{"compound": "Co", "space_group": "P63/mmc", "system": "free-standing 1.7 nm thick (10-10) film, 16 atomic layers, both faces Co-terminated and cut 0.71 Å above the next layer", "method": "r2SCAN on rescaled PBEsol geometries", "remark": "not checked against measurements", "excess energy with respect to bulk at 0 K [eV atom⁻¹]": 0.181, "(E − E_bulk)/A at 0 K (A the nominal surface area) [J m-2]": 2.34}
{"compound": "wurtzite ZnO", "system": "Cr atom occupying a Zn lattice site, total magnetic moment 2 μB for q = +2 and 3 μB for q = +1", "method": "DD-r2SCAN", "ΔQ in the one-dimensional configuration coordinate diagram (+2/+1) [amu^½ Å]": 2.27, "peak atomic displacement for the +2/+1 charge-state pair [Å]": 0.19}
{"compound": "TaN", "space_group": "P-62m", "system": "C in an interstitial position, another low site, C takes a site of N and pushes that atom out, C next to 5 Ta, host N displaced off the lattice sites, 0.02 Å from the nearest ideal N site, displaced host atom 3.9 Å away", "method": "r2SCAN", "net Bader charge of carbon [e]": -1.76, "C Bader volume [Å³]": 10.8}
{"compound": "Si", "space_group": "Fd-3m", "system": "Ir on Si's site at the 90° Shockley partial, Burgers vector 1/6⟨112⟩, line along ⟨110⟩, glide plane (111), core structure: glide set, with the single-period reconstruction, one defect per 15.4 Å of line", "method": "r2SCAN", "remark": "this method missed its lab check", "binding energy to the dislocation (positive = attractive) for a mid-gap Fermi level, charge state -1 at the core and +1 in the bulk [eV]": 1.05, "dislocation binding energy of the defect with charge +1, positive if attractive [eV]": 0.53, "dislocation binding energy of the defect with charge 0, positive if attractive [eV]": 0.94, "dislocation binding energy of the defect with charge -1, positive if attractive [eV]": 1.48}
{"compound": "non-crystalline In–Ga–Zn oxide with [In]:[Ga]:[Zn] = 2:1:3", "system": "O atom (neighbours Zn at 2.02 Å (which has 4 O), Zn at 2.04 Å (4 O), In at 2.12 Å (5 O), Zn at 2.21 Å (5 O); 2.69 Å from the defect) at an O vacancy (charge +2; the missing O was bonded to 2 In and 1 Zn; nearest metals Zn at 2.1 Å, In at 2.2 Å, In at 2.3 Å, In at 3.3 Å and Zn at 3.5 Å), 1 eV broadening, energies calibrated against the measured ZnO peak", "method": "LAK with a full core hole on r2SCAN geometries", "remark": "such values missed their lab check; a learned potential made the glass", "rising-edge energy at 0.25 Mb in the O K-edge absorption spectrum [eV]": 531.13, "center of gravity of the O K-edge absorption from 528 to 548 eV [eV]": 538.42, "location of the 1st of 2 maxima in the O K-edge absorption cross-section [eV]": 533.8, "O K-edge absorption peak energy (2nd of 2 peaks) [eV]": 539.8}
{"compound": "a single W adatom on Ti(0001) under 3% of biaxial tension", "method": "transition-state theory on r2SCAN+rVV10", "remark": "not checked against measurements; functionals disagree on its spin; the prefactor is assumed, and may be tenfold off", "rate constant kex(25 °C) per path for exchange with a surface atom [s⁻¹]": 26000, "rate constant kex(100 °C) per path for exchange with a surface atom [s⁻¹]": 1.6e+06, "rate constant kex(250 °C) per path for exchange with a surface atom [s⁻¹]": 1.8e+08, "rate constant kex(400 °C) per path for exchange with a surface atom [s⁻¹]": 2.7e+09}
{"compound": "RuSi", "space_group": "Pm-3m", "system": "uniaxial tension along [100] superimposed on a constant hydrostatic pressure of 8 GPa, other stress components relaxed, stress and strain relative to the hydrostatic state", "method": "RPBE", "Cauchy stress at 1% tensile strain [GPa]": 4.48, "Cauchy stress at 2.5% tensile strain [GPa]": 10.7, "Cauchy stress at 5% tensile strain [GPa]": 19.9, "Cauchy stress at 7.5% tensile strain [GPa]": 25.9, "Cauchy stress at 8.8% tensile strain [GPa]": 27.4}
{"compound": "amorphous oxide of Ga and Zn in the atomic ratio 2:1", "system": "O atom (bonded to 1 Ga and 2 Zn; 3.71 Å from the defect) at interstitial H (charge -1; as a hydroxyl; nearest metals Ga at 2.4 Å, Zn at 2.7 Å, Ga at 2.8 Å, Ga at 3.0 Å and Ga at 3.0 Å)", "method": "r2SCAN", "remark": "not checked against measurements; a learned potential made the glass; metals trap two of the electrons; without the cell's charged background, about 0.2 eV higher per unit of positive charge; with the core hole its sign may differ", "initial-state O 1s core-level shift (CLS) from the mean O binding energy in the defect-free film [eV]": -0.01, "initial-state O 1s core-level shift (CLS) from the same atom's binding energy in the pristine structure [eV]": 0.06}
{"compound": "aqueous conversion of [Ba(NH3)(OH)(H2O)6]⁺ (distorted dodecahedral, singlet) to [Ba(NH3)(OH)(H2O)5]⁺ (capped octahedral, singlet)", "system": "equation balanced using liquid H2O", "method": "LC-ωPBE-D3(BJ)/SMD//B3LYP-D4 with no outer waters", "remark": "not checked against measurements", "change in standard Gibbs free energy at 25 °C [kJ/mol]": 13.1}
{"compound": "MgZnO2 (Pmc2₁) with 12.5% W substitution for Zn (2.6×10²¹ cm⁻³)", "system": "chemically ordered alloy, supercell of neutral dopants, lattice constants from undoped r2SCAN, m dopant site, SOC not included", "method": "LAK on r2SCAN geometries", "remark": "not checked against measurements; the host is distorted throughout the cell; another form is close in energy, and other methods may prefer it; the valence band edge is ill-defined", "second-lowest minority-spin W d conduction-band level, mean energy above the VBM [eV]": 7.50, "lower edge of the second-lowest minority-spin W d band in the conduction band relative to the VBM [eV]": 6.41, "E_top − E_VBM of the second-lowest minority-spin W d-derived level in the conduction band [eV]": 9.03, "tungsten (W) d level filling, second-lowest minority-spin level in the conduction band [%]": 0.0, "W-projected weight of the second-lowest minority-spin W d level in the conduction band [%]": 35}
{"compound": "diffusion of the pair of substitutional Cl and a vacancy on Si sites along the Σ5 (310)[001] symmetric tilt grain boundary in fluorite NiSi2", "method": "r2SCAN", "remark": "not checked against measurements; a lower path may exist", "barrier height for diffusive migration along [001] [eV]": 1.74, "barrier height for diffusive migration along [1-30] [eV]": 2.32, "minimum migration barrier over directions, relative to the bulk value [eV]": -0.05, "migration barrier in the easiest direction minus the bulk's, plus the segregation energy [eV]": -0.83}
{"compound": "one additional Br atom incorporated in an amorphous Ta36Si14N50 matrix", "system": "in one cell, at the most stable site, with nearby atoms Ta 2.63, Si 2.69, N 2.70, N 2.72, N 2.80, N 2.81, Ta 2.84, Ta 2.87, N 2.88, N 2.93, Ta 3.09 Å away, without zero-point energy", "method": "PBEsol on rescaled r2SCAN geometries", "remark": "not checked against measurements; the glass itself settled at a site, which makes this unsure; a learned potential made the glass", "energy change per atom on dissolving from Br2 gas into the most stable site [eV]": 0.64}